Computed values

Task: estimate the r2SCAN+rVV10 result for H2O adsorbed on a full inhibitor layer of acetylacetone (enol) (bound by Hacac → C5H7O2* + ½ H2; 2.7 per nm²) on bare tungsten(110) (1.48 nm² surface unit cell).
Answer: shortest distance from the molecule's O to the surface's W 2.28 Å, shortest distance from the molecule's H to the surface's O 1.82 Å, elongation of the molecule's most stretched O-H bond on adsorption 3 % and net Bader charge of the adsorbed molecule -0.02 e